DFT results

SCAN+rVV10 gives a neutral interstitial oxygen atom in orthorhombic BiAg14Au in Amm2, No. 38 (32-atom cell, from the pure elements) (remark: doubtful: it includes the strain energy of another functional's geometry) an E_form of -0.24 eV.
PET-OMat-S (machine-learned potential) predicts that a neutral Pt vacancy (site 3 of 6) in Ir2Pt6GeSi7 in Pm (32-atom cell, from the pure elements) has an E_form of 1.54 eV.
DFT-LDA predicts that a neutral yttrium-on-gallium antisite defect in tetragonal GaY2Si2 in P4/mbm, No. 127 (30-atom cell, from the pure elements) (remark: doubtful: it includes the strain energy of another functional's geometry) has an E_form of -0.17 eV.
SCAN+rVV10 gives a neutral vacancy on the arsenic sublattice (next to 4 Ga) in trigonal ordered Ga2.5Al1.5N3As in P3m1, No. 156 (48-atom cell, from the pure elements) (remark: doubtful: it includes the strain energy of another functional's geometry) an E_form of -2.20 eV.
DFT (PBEsol) predicts that a neutral interstitial hydrogen atom in orthorhombic AlSc6Mg5 in Cmmm, No. 65 (36-atom cell, from the pure elements) has an E_form of -0.56 eV.
DFT (PBEsol) gives a neutral lead-on-tellurium antisite defect (site 2 of 2) in orthorhombic ordered PbSe0.25Te0.75 in Cmmm, No. 65 (32-atom cell, from the pure elements) (remark: doubtful) an E_form of 2.16 eV.
SOGGA predicts that a neutral tellurium-on-indium antisite defect (next to 6 Te) in triclinic HgIn2Te2 in P-1, No. 2 (30-atom cell, from the pure elements) (remark: doubtful: it includes the strain energy of another functional's geometry) has an E_form of 0.92 eV.
HSE06 hybrid DFT gives a neutral vacancy on the magnesium sublattice in orthorhombic TiScMgS4 in Imma, No. 74 (28-atom cell, from the pure elements) (remark: doubtful: it includes the strain energy of another functional's geometry) an E_form of 3.31 eV.
MACE-MPA-0 (machine-learned potential) predicts that a neutral palladium-on-aluminum antisite defect in hexagonal Al3Pd2La in P6/mmm, No. 191 (36-atom cell, from the pure elements) has an E_form of -0.27 eV.
HSE06+D3(BJ) gives a neutral platinum interstitial in trigonal ordered PtS0.8Se1.2 in P-3m1, No. 164 (60-atom cell, from the pure elements) (remark: doubtful: it includes the strain energy of another functional's geometry) an E_form of 1.45 eV.
r2SCAN meta-GGA predicts that a neutral vacancy on the iridium sublattice in tetragonal Ga4InIrY in P4/mmm, No. 123 (28-atom cell, from the pure elements) has an E_form of 2.83 eV.
DFT (PBEsol) predicts that a neutral nickel-on-copper antisite defect in tetragonal InCu2Ni in P4/mmm, No. 123 (32-atom cell, from the pure elements) has an E_form of -0.17 eV.